Simulation summary

At the vdW-DF-cx level, Pb2Ta3S6 (P-3m1) shows a volume per atom of 20.8 Å3/atom.